Simulation summary

crystal & case & method & remark & result \\
\hline
isolated Mg⁰–Sn⁰ atom pair & lowest-energy state found, with respect to the isolated atoms & scalar-relativistic CCSD(T) & not checked against measurements; less sure, as one determinant describes the pair poorly & interaction energy ΔE$_{int}$ at 0.8 Å 264.3 eV \\
an isolated pair of neutral In and Hf atoms & lowest electronic state found, relative to the separate atoms & scalar-relativistic PBE0 & not checked against measurements; lacks spin-orbit coupling, which matters here & interaction energy ΔE$_{int}$ at 1.1 Å 169.2 eV; interaction energy ΔE$_{int}$ at 1.2 Å 111.3 eV; interaction energy ΔE$_{int}$ at 1.3 Å 74.10 eV; interaction energy ΔE$_{int}$ at 1.4 Å 49.84 eV; interaction energy ΔE$_{int}$ at 1.5 Å 33.81 eV; interaction energy ΔE$_{int}$ at 1.6 Å 22.88 eV \\
isolated Al⁰–Ca⁰ atom pair & lowest-energy state found, with respect to the isolated atoms & scalar-relativistic ωB97M-V & not checked against measurements & interaction energy ΔE$_{int}$ at 0.45 Å 855.7 eV; interaction energy ΔE$_{int}$ at 0.5 Å 632.6 eV; interaction energy ΔE$_{int}$ at 0.6 Å 372.5 eV; interaction energy ΔE$_{int}$ at 0.7 Å 239.4 eV; interaction energy ΔE$_{int}$ at 0.8 Å 164.7 eV; interaction energy ΔE$_{int}$ at 0.9 Å 116.0 eV \\
isolated H⁰–Hf⁰ atom pair & lowest-energy state found, with respect to the isolated atoms & scalar-relativistic LDA & not checked against measurements; lacks spin-orbit coupling, which matters here & interaction energy ΔE$_{int}$ at 1 Å 8.065 eV; interaction energy ΔE$_{int}$ at 1.1 Å 3.980 eV; interaction energy ΔE$_{int}$ at 1.2 Å 1.271 eV; interaction energy ΔE$_{int}$ at 1.3 Å -0.525 eV; interaction energy ΔE$_{int}$ at 1.4 Å -1.691 eV \\
isolated O⁰–Ga⁰ atom pair & lowest-energy state found, with respect to the isolated atoms & scalar-relativistic LDA & not checked against measurements & interaction energy ΔE$_{int}$ at 0.125 Å 11720.1 eV; interaction energy ΔE$_{int}$ at 0.15 Å 8428.2 eV; interaction energy ΔE$_{int}$ at 0.2 Å 4783.7 eV; interaction energy ΔE$_{int}$ at 0.25 Å 3005.3 eV; interaction energy ΔE$_{int}$ at 0.3 Å 2032.2 eV; interaction energy ΔE$_{int}$ at 0.35 Å 1384.0 eV \\
isolated W⁰–Au⁰ atom pair & lowest-energy state found, with respect to the isolated atoms & scalar-relativistic ωB97M-V & not checked against measurements & interaction energy ΔE$_{int}$ at 0.45 Å 7692.8 eV; interaction energy ΔE$_{int}$ at 0.5 Å 5390.4 eV; interaction energy ΔE$_{int}$ at 0.6 Å 2741.0 eV; interaction energy ΔE$_{int}$ at 0.7 Å 1508.6 eV; interaction energy ΔE$_{int}$ at 0.8 Å 866.7 eV; interaction energy ΔE$_{int}$ at 0.9 Å 513.4 eV \\
isolated Li⁰–Zr⁰ atom pair & lowest-energy state found, with respect to the isolated atoms & scalar-relativistic MP2 & not checked against measurements & interaction energy ΔE$_{int}$ at 0.8 Å 70.43 eV; interaction energy ΔE$_{int}$ at 0.9 Å 46.17 eV; interaction energy ΔE$_{int}$ at 1 Å 30.27 eV; interaction energy ΔE$_{int}$ at 1.1 Å 19.83 eV; interaction energy ΔE$_{int}$ at 1.2 Å 13.09 eV; interaction energy ΔE$_{int}$ at 1.3 Å 8.824 eV \\
isolated S⁰–Ga⁰ atom pair & lowest-energy state found, with respect to the isolated atoms & scalar-relativistic ωB97M-V & not checked against measurements & interaction energy ΔE$_{int}$ at 1.8 Å -2.630 eV; interaction energy ΔE$_{int}$ at 2 Å -3.550 eV \\
isolated Cu⁰–Cs⁰ atom pair & lowest-energy state found, with respect to the isolated atoms & scalar-relativistic r2SCAN & not checked against measurements & interaction energy ΔE$_{int}$ at 2.4 Å -1.213 eV \\
isolated Ar⁰–Tl⁰ atom pair & lowest-energy state found, with respect to the isolated atoms & scalar-relativistic MP2 & not checked against measurements & interaction energy ΔE$_{int}$ at 0.45 Å 2818.5 eV; interaction energy ΔE$_{int}$ at 0.5 Å 2056.2 eV; interaction energy ΔE$_{int}$ at 0.6 Å 1172.8 eV; interaction energy ΔE$_{int}$ at 0.7 Å 696.5 eV; interaction energy ΔE$_{int}$ at 0.8 Å 422.1 eV; interaction energy ΔE$_{int}$ at 0.9 Å 265.1 eV \\
an isolated pair of neutral Zr and Ta atoms & lowest electronic state found, relative to the separate atoms & scalar-relativistic LDA & not checked against measurements & interaction energy ΔE$_{int}$ at 0.35 Å 9807.5 eV; interaction energy ΔE$_{int}$ at 0.4 Å 6723.3 eV; interaction energy ΔE$_{int}$ at 0.45 Å 4722.3 eV; interaction energy ΔE$_{int}$ at 0.5 Å 3336.5 eV; interaction energy ΔE$_{int}$ at 0.6 Å 1742.4 eV; interaction energy ΔE$_{int}$ at 0.7 Å 985.8 eV \\
isolated Sb⁰–I⁰ atom pair & lowest-energy state found, with respect to the isolated atoms & scalar-relativistic MP2 & not checked against measurements & interaction energy ΔE$_{int}$ at 2.4 Å -1.648 eV \\
isolated Ar⁰–Cr⁰ atom pair & lowest-energy state found, with respect to the isolated atoms & scalar-relativistic MP2 & not checked against measurements & interaction energy ΔE$_{int}$ at 0.2 Å 8297.2 eV; interaction energy ΔE$_{int}$ at 0.25 Å 5260.1 eV; interaction energy ΔE$_{int}$ at 0.3 Å 3449.3 eV; interaction energy ΔE$_{int}$ at 0.35 Å 2351.6 eV; interaction energy ΔE$_{int}$ at 0.4 Å 1646.3 eV; interaction energy ΔE$_{int}$ at 0.45 Å 1184.6 eV \\
an isolated pair of neutral Zr and Ba atoms & lowest electronic state found, relative to the separate atoms & scalar-relativistic PBE0 & not checked against measurements & interaction energy ΔE$_{int}$ at 0.35 Å 8502.8 eV; interaction energy ΔE$_{int}$ at 0.4 Å 5841.3 eV; interaction energy ΔE$_{int}$ at 0.45 Å 4199.0 eV; interaction energy ΔE$_{int}$ at 0.5 Å 3119.7 eV; interaction energy ΔE$_{int}$ at 0.6 Å 1791.6 eV; interaction energy ΔE$_{int}$ at 0.7 Å 1044.5 eV \\
an isolated pair of neutral Co and Tc atoms & lowest electronic state found, relative to the separate atoms & scalar-relativistic PBE0 & not checked against measurements & interaction energy ΔE$_{int}$ at 2 Å -1.398 eV \\
isolated As⁰–Cs⁰ atom pair & lowest-energy state found, with respect to the isolated atoms & scalar-relativistic PBE0 & not checked against measurements & interaction energy ΔE$_{int}$ at 1.3 Å 68.29 eV; interaction energy ΔE$_{int}$ at 1.4 Å 46.70 eV; interaction energy ΔE$_{int}$ at 1.5 Å 31.72 eV; interaction energy ΔE$_{int}$ at 1.6 Å 21.38 eV; interaction energy ΔE$_{int}$ at 1.8 Å 9.430 eV; interaction energy ΔE$_{int}$ at 2 Å 3.929 eV \\